DFT results

Task: estimate the PBEsol ΔSCF on HSE06 geometries result for a Si atom (bonded to 1 O at 1.66 Å and 3 Si at 2.34 to 2.40 Å; 5.3 Å from the defect's centre; 0.7 Å into the Si from the interface) at interstitial H (charge +1; 0.1 Å into the amorphous SiO2 from the interface) in a stack of SiO2 on Si(110) (remark: atoms' shifts narrowly missed their lab check; one small model of the interface; the frozen core made Si's shifts 12% too large in test molecules).
Answer: Si 2p CLS vs. the same atom with the defect absent 0.20 eV, Si 2p core-level shift in the initial-state approximation, with respect to the same atom in the absence of the defect 0.22 eV and final-state relaxation contribution to the Si 2p BE shift vs. the same atom with no defect -0.02 eV

Task: estimate the r2SCAN ΔSCF result for silicon-site aluminum paired with carbon-site chlorine in 4H-SiC (P63mc) (4H polytype, charge 0, on the Si site with 4 C at 1.89 to 1.90 Å and the C site with 4 Si at 1.88 to 1.90 Å, atom: Si with 3 C at 1.85 Å and 3 Si at 2.48 to 2.50 Å, 2.6 Å from the defect) (remark: such values missed their lab check; the frozen core may make Si's shifts 10 to 20% too large).
Answer: Si 2p BE shift referenced to the same crystallographic site in the pristine host -1.15 eV, Si 2p core-level shift with respect to the site-averaged pristine bulk value -1.17 eV, Si 2p initial-state CLS vs. the equivalent site in defect-free bulk -0.62 eV and final-state term of the Si 2p CLS (referenced to the equivalent site in the defect-free bulk) -0.53 eV

Q: What does PBEsol ΔSCF on HSE06 geometries give for a Si atom (bonded to 4 O at 1.59 to 1.82 Å; 2.9 Å from the defect's centre; 6.1 Å into the amorphous SiO2 from the other interface) at an O vacancy (charge +2; 4.6 Å into the amorphous SiO2 from the interface) in a stack of orthorhombic Hf0.5Zr0.5O2(100) on amorphous SiO2 (remark: atoms' shifts narrowly missed their lab check; one small model of the interface; the alloy is an ordered stand-in; atoms move off their sites; the frozen core made Si's shifts 12% too large in test molecules; not converged with the cell's size)?
A: The Si 2p CLS vs. the same atom with the defect absent is 1.39 eV and the Si 2p core-level shift in the initial-state approximation, with respect to the same atom in the absence of the defect is 1.52 eV.

Task: estimate the HSE06 ΔSCF result for a Si atom (bonded to 2 O at 1.63 Å and 2 Si at 2.32 to 2.36 Å; bonded to the added O; 1.1 Å into the Si from the interface) at a regular Si-Si bond with added O (charge 0; 0.9 Å into the Si from the interface) in a stack of Si4O5N2 on Si(001) (remark: atoms' shifts narrowly missed their lab check; one small model of the interface; the frozen core made Si's shifts 12% too large in test molecules).
Answer: Si 2p CLS vs. the same atom with the defect absent 0.57 eV

Task: estimate the HSE06 ΔSCF result for a Si atom (bonded to 3 O at 1.64 to 1.66 Å and 1 Si at 2.51 Å; 1.3 Å from the defect's centre; 3.7 Å into the amorphous SiO2 from the interface) at an O vacancy (charge 0; 4.5 Å into the amorphous SiO2 from the interface) in a stack of SiO2 on Si0.5Ge0.5(001) pseudomorphic to Si (remark: atoms' shifts narrowly missed their lab check; one small model of the interface; the alloy is an ordered stand-in; the frozen core made Si's shifts 12% too large in test molecules; includes this model's interface dipole).
Answer: Si 2p BE shift (reference: mean line position inside defect-free Si0.5Ge0.5) 3.93 eV

Q: What does HSE06 ΔSCF on r2SCAN geometries give for hafnium-site lanthanum paired with the hydrogen interstitial in zircon-type HfSiO4 (charge 0, atom: Si with 4 O at 1.58 to 1.70 Å, 2.2 Å from the defect) (remark: such values missed their lab check; the frozen core may make Si's shifts 10 to 20% too large)?
A: The Si 2p XPS chemical shift relative to the defect-free host is 0.47 eV.

Q: What does HSE06 ΔSCF give for a Si atom (bonded to 2 O at 1.65 to 1.69 Å, 1 N at 1.76 Å and 1 C at 1.90 Å; 1.9 Å from the defect's centre; 2.1 Å into the amorphous SiO2 from the interface at the Si face (0001) of 4H-SiC) at an O vacancy (charge +1; spin moment 1 μB; 2.0 Å into the amorphous SiO2 from the interface at the Si face (0001) of 4H-SiC) in a stack of nitrided SiO2 on the (0001) and (000-1) faces of 4H-SiC (remark: atoms' shifts narrowly missed their lab check; one small model of the interface; the mean of any spin-split line; atoms move off their sites; the carrier is trapped on other atoms nearby; the frozen core made Si's shifts 12% too large in test molecules)?
A: The Si 2p CLS vs. the same atom with the defect absent is -0.43 eV.

Q: What does HSE06 ΔSCF give for a Si atom (bonded to 4 O at 1.59 to 1.85 Å; 2.7 Å from the defect's centre; 5.6 Å into the amorphous SiO2 from the interface) at an O vacancy (charge +2; 5.5 Å into the amorphous SiO2 from the interface) in a stack of SiO2 on (1-100) GaN (remark: atoms' shifts narrowly missed their lab check; one small model of the interface; the frozen core made Si's shifts 12% too large in test molecules)?
A: The Si 2p CLS vs. the same atom with the defect absent is 2.56 eV.

Task: estimate the PBEsol ΔSCF on HSE06 geometries result for a Si atom (bonded to 1 H at 1.47 Å and 3 O at 1.62 to 1.63 Å; bonded to the added H; 2.6 Å into the amorphous SiO2 from the interface) at interstitial H (charge -1; 3.8 Å into the amorphous SiO2 from the interface) in a stack of amorphous Al2O3/amorphous SiO2 heterostructure (remark: atoms' shifts narrowly missed their lab check; one small model of the interface; atoms move off their sites; the frozen core made Si's shifts 12% too large in test molecules).
Answer: Si 2p CLS vs. the same atom with the defect absent -1.42 eV, Si 2p core-level shift in the initial-state approximation, with respect to the same atom in the absence of the defect -1.43 eV and final-state relaxation contribution to the Si 2p BE shift vs. the same atom with no defect 0.01 eV

Q: What does r2SCAN ΔSCF on HSE06 geometries give for a Si atom (bonded to 3 Si at 2.35 to 2.39 Å; 2.1 Å from the defect's centre; 0.7 Å into the Si0.5Ge0.5 from the interface) at a Si vacancy (charge -1; spin moment 1 μB; 2.1 Å into the Si0.5Ge0.5 from the interface) in a stack of pseudomorphic Si0.5Ge0.5/Si(001) (remark: atoms' shifts narrowly missed their lab check; one small model of the interface; the mean of any spin-split line; includes a move of the unpaired electrons, which photoemission may not show; the frozen core made Si's shifts 12% too large in test molecules)?
A: The Si 2p BE shift (reference: mean line position inside defect-free Si0.5Ge0.5) is -0.87 eV.

Task: estimate the r2SCAN ΔSCF on HSE06 geometries result for a Si atom (bonded to 3 Si at 2.37 to 2.38 Å; 3.8 Å from the defect's centre; 1.7 Å into the Si0.75Ge0.25 from the interface) at a Si vacancy (charge 0; 2.0 Å into the Si0.75Ge0.25 from the interface) in a stack of SiO2 on Si0.75Ge0.25(001) pseudomorphic to Si (remark: atoms' shifts narrowly missed their lab check; one small model of the interface; the alloy is an ordered stand-in; atoms move off their sites; the frozen core made Si's shifts 12% too large in test molecules).
Answer: Si 2p BE shift (reference: mean line position inside defect-free Si0.75Ge0.25) -0.70 eV

Q: What does r2SCAN ΔSCF on HSE06 geometries give for a Si atom (bonded to 4 O at 1.62 to 1.75 Å; 2.5 Å from the defect's centre; 1.7 Å into the amorphous SiO2 from the Si/SiO2 interface at the channel's lower face) at an O vacancy (charge +2; 1.7 Å into the amorphous SiO2 from the SiO2/Hf0.5Zr0.5O2 interface nearest the channel's lower face) in a stack of Hf0.5Zr0.5O2/SiO2 on a (001)-oriented silicon substrate (remark: atoms' shifts narrowly missed their lab check; one small model of the interface; a final state kept from drawing electrons into an empty level; the frozen core made Si's shifts 12% too large in test molecules; includes this model's interface dipole; not converged with the cell's size)?
A: The ΔBE(Si 2p) vs. the interior mean of defect-free Si is 5.18 eV.

Q: What does r2SCAN ΔSCF on HSE06 geometries give for a Si atom (bonded to 1 O at 1.64 Å and 3 N at 1.75 to 1.80 Å; bonded to the added O; 1.0 Å into the amorphous Si3N4 from the interface at the N face (000-1) of GaN) at a Si dangling bond (backed by three N) with added OH (charge 0; 1.4 Å into the amorphous Si3N4 from the interface at the N face (000-1) of GaN) in a stack of Si3N4 on the polar faces of GaN (remark: atoms' shifts narrowly missed their lab check; one small model of the interface; the frozen core made Si's shifts 12% too large in test molecules)?
A: The Si 2p CLS vs. the same atom with the defect absent is 0.50 eV.

Task: estimate the PBEsol ΔSCF on HSE06 geometries result for a Si atom (bonded to 3 O at 1.60 to 1.64 Å and 1 Si at 2.28 Å; 2.6 Å from the defect's centre; 2.5 Å into the amorphous SiO2 from the interface) at an O vacancy (charge 0; 1.3 Å into the amorphous SiO2 from the interface) in a stack of amorphous-SiO2/β-Ga2O3(-201) stack (remark: atoms' shifts narrowly missed their lab check; one small model of the interface; the frozen core made Si's shifts 12% too large in test molecules).
Answer: Si 2p CLS vs. the same atom with the defect absent -2.16 eV, Si 2p core-level shift in the initial-state approximation, with respect to the same atom in the absence of the defect -1.79 eV and final-state relaxation contribution to the Si 2p BE shift vs. the same atom with no defect -0.37 eV

Q: What does PBEsol ΔSCF on HSE06 geometries give for a Si atom (bonded to 1 H at 1.53 Å and 3 O at 1.58 to 1.60 Å; bonded to the added H; 3.4 Å into the amorphous SiO2 from the interface) at an O vacancy with added 2 H (charge +2; 1.1 Å into the amorphous SiO2 from the interface) in a stack of a-SiO2/a-InGaZnO4 stack (model 2) (remark: atoms' shifts narrowly missed their lab check; one small model of the interface; the frozen core made Si's shifts 12% too large in test molecules)?
A: The Si 2p XPS peak shift toward higher binding energy from the average position inside the amorphous SiO2 before the defect is introduced is 0.47 eV, the initial-state component of the Si 2p binding-energy shift, referenced to the average peak position inside the pristine a-SiO2 is 0.89 eV and the final-state shift ΔE_FS(Si 2p) vs. the mean line inside a-SiO2 without the defect is -0.42 eV.

Q: What does HSE06 ΔSCF give for a Si atom (bonded to 4 O at 1.61 to 1.63 Å; 3.0 Å from the defect's centre; 1.1 Å into the amorphous SiO2 from the SiO2/HfO2 interface nearest the channel's upper face) at an O vacancy (charge 0; 0.9 Å into the amorphous SiO2 from the SiO2/HfO2 interface nearest the channel's upper face) in a stack of HfO2/SiO2 on a (001)-oriented silicon substrate (remark: atoms' shifts narrowly missed their lab check; one small model of the interface; includes a wider rearrangement of the stack; its carriers may lie in a trap of the stack's own; atoms move off their sites; a lower structure may be missing; the frozen core made Si's shifts 12% too large in test molecules; not converged with the cell's size)?
A: The Si 2p CLS vs. the same atom with the defect absent is 0.16 eV.

Task: estimate the PBEsol ΔSCF on r2SCAN geometries result for aluminum-site silicon paired with aluminum-site silicon in wurtzite AlN (charge 0, atom: Si with 4 N at 1.71 to 1.80 Å, part of the defect) (remark: such values missed their lab check; the frozen core may make Si's shifts 10 to 20% too large).
Answer: Si 2p core-level shift with respect to Si_Al in the +1 charge state -0.85 eV

Q: What does PBEsol ΔSCF on r2SCAN geometries give for Si on Hf's site next to Sr on Hf's site in HfZrO4 (Pc) (polar orthorhombic phase, Hf and Zr in alternate (001) planes, charge -2, atom: Si with 4 O at 1.66 to 1.72 Å, part of the defect) (remark: such values missed their lab check; the frozen core may make Si's shifts 10 to 20% too large)?
A: The Si 2p core-level shift with respect to Si_Hf in the 0 charge state is -0.41 eV.

Q: What does HSE06 ΔSCF give for a Si atom (bonded to 1 H at 1.48 Å, 2 Si at 2.33 Å and 1 Ge at 2.38 Å; bonded to the added H; 1.6 Å into the Si0.75Ge0.25 from the Si0.75Ge0.25/SiO2 interface at the channel's upper face) at a Si vacancy with added 3 H (charge +1; 2.9 Å into the Si0.75Ge0.25 from the Si0.75Ge0.25/SiO2 interface at the channel's upper face) in a stack of HfO2/SiO2 on (001) Si0.75Ge0.25 coherently strained to silicon (remark: atoms' shifts narrowly missed their lab check; one small model of the interface; the alloy is an ordered stand-in; the frozen core made Si's shifts 12% too large in test molecules)?
A: The Si 2p BE shift (reference: mean line position inside defect-free Si0.75Ge0.25) is 0.07 eV.

Task: estimate the PBEsol ΔSCF on HSE06+D3(BJ) geometries result for a Si atom (bonded to 3 O at 1.63 to 1.65 Å and 1 Si at 2.43 Å; 1.4 Å from the defect's centre; 7.1 Å into the amorphous SiO2 from the interface) at an O vacancy (charge 0; 7.6 Å into the amorphous SiO2 from the interface) in a stack of amorphous SiO2 on single-layer MoS2 (remark: atoms' shifts narrowly missed their lab check; one small model of the interface; the frozen core made Si's shifts 12% too large in test molecules).
Answer: Si 2p XPS peak shift toward higher binding energy from the average position inside the amorphous SiO2 before the defect is introduced -0.62 eV, initial-state component of the Si 2p binding-energy shift, referenced to the average peak position inside the pristine a-SiO2 -0.11 eV and final-state shift ΔE_FS(Si 2p) vs. the mean line inside a-SiO2 without the defect -0.51 eV

Q: What does PBEsol ΔSCF on HSE06 geometries give for a Si atom (bonded to 1 H at 1.51 Å, 1 O at 1.67 Å and 2 Si at 2.34 to 2.37 Å; bonded to the added H; 0.5 Å into the Si from the interface) at an O vacancy with added 2 H (charge 0; at the interface) in a stack of HfO2/Si(001) stack (remark: atoms' shifts narrowly missed their lab check; one small model of the interface; the frozen core made Si's shifts 12% too large in test molecules)?
A: The ΔBE(Si 2p) vs. the interior mean of defect-free Si is 1.06 eV, the initial-state Si 2p CLS vs. the mean line of the defect-free Si interior is 0.67 eV and the ΔBE(Si 2p), final-state term, w.r.t. mean line inside defect-free Si is 0.39 eV.

Task: estimate the HSE06 ΔSCF result for a Si atom (bonded to 1 O at 1.62 Å and 3 N at 1.75 to 1.77 Å; 3.6 Å from the defect's centre; 1.6 Å into the amorphous Si3N4 from the interface) at an N vacancy with added Cl (charge 0; 1.9 Å into the amorphous SiO2 from the interface) in a stack of SiO2 over Si3N4 (remark: atoms' shifts narrowly missed their lab check; one small model of the interface; atoms move off their sites; the frozen core made Si's shifts 12% too large in test molecules).
Answer: Si 2p XPS peak shift toward higher binding energy from the average position inside the amorphous Si3N4 before the defect is introduced 0.88 eV

Q: What does r2SCAN ΔSCF give for oxygen-site fluorine paired with a zirconium vacancy defect in zircon (ZrSiO4) (charge -1, atom: Si with 3 O at 1.60 to 1.61 Å and 1 F at 1.62 Å, 1.6 Å from the defect) (remark: such values missed their lab check; the frozen core may make Si's shifts 10 to 20% too large)?
A: The Si 2p XPS chemical shift relative to the defect-free host is 0.50 eV, the initial-state term of ΔE_B(Si 2p) (defective minus perfect crystal) is 0.34 eV and the core-hole screening component of the silicon 2p XPS chemical shift vs. the defect-free crystal is 0.16 eV.

Task: estimate the HSE06 ΔSCF on r2SCAN geometries result for a boron antisite on the nitrogen site paired with boron-site silicon in hexagonal BN (at the measured lattice, charge +1, atom: Si with 3 N at 1.70 to 1.92 Å and 1 B at 1.85 Å, part of the defect) (remark: such values missed their lab check; the frozen core may make Si's shifts 10 to 20% too large).
Answer: Si 2p core-level shift with respect to Si_B in the +1 charge state -0.87 eV

Q: What does HSE06 ΔSCF on r2SCAN geometries give for arsenic-site silicon paired with gallium-site silicon in zinc-blende GaAs (charge 0, atom: Si with 1 Si at 2.34 Å and 3 As at 2.40 to 2.41 Å, part of the defect) (remark: such values missed their lab check; one k-point can split like atoms by about 0.3 eV; the frozen core may make Si's shifts 10 to 20% too large)?
A: The Si 2p core-level shift with respect to Si_Ga in the +1 charge state is -0.66 eV.

Task: estimate the PBEsol ΔSCF on HSE06 geometries result for a Si atom (bonded to 2 N at 1.81 to 1.85 Å and 2 Si at 2.25 to 2.32 Å; 1.1 Å from the defect's centre; 3.7 Å into the amorphous Si3N4 from the interface at the N face (000-1) of Al0.25Ga0.75N) at an N vacancy (charge -1; 3.7 Å into the amorphous Si3N4 from the interface at the N face (000-1) of Al0.25Ga0.75N) in a stack of Si3N4 on polar Al0.25Ga0.75N surfaces (remark: atoms' shifts narrowly missed their lab check; one small model of the interface; the frozen core made Si's shifts 12% too large in test molecules).
Answer: Si 2p XPS peak shift toward higher binding energy from the average position inside the amorphous Si3N4 before the defect is introduced -1.18 eV, initial-state component of the Si 2p binding-energy shift, referenced to the average peak position inside the pristine a-Si3N4 -0.79 eV and final-state shift ΔE_FS(Si 2p) vs. the mean line inside a-Si3N4 without the defect -0.39 eV

Task: estimate the HSE06 ΔSCF on r2SCAN geometries result for oxygen-site fluorine paired with lanthanum-site silicon in hexagonal La2O3 (charge 0, on the O site with 4 La at 2.37 to 2.45 Å, atom: Si with 3 O at 1.72 to 1.82 Å, part of the defect) (remark: such values missed their lab check; the frozen core may make Si's shifts 10 to 20% too large).
Answer: Si 2p core-level shift with respect to Si_La in the +1 charge state -1.56 eV